CuAl2 [I4/mcm], dissolved Pd, rich limits set by the pure elements or spontaneous vacancies, ignoring other compounds
functional: optB86b-vdW on r²SCAN geometries
remark: the same calculation in r2SCAN missed its lab check
Cu-rich equilibrium activation enthalpy of diffusion via V_Al, with its most stable site as the zero of energy: 2.13 eV
equilibrium activation energy Q for diffusion via Al vacancies in the Al-rich limit, measured from its lowest-energy site: 3.09 eV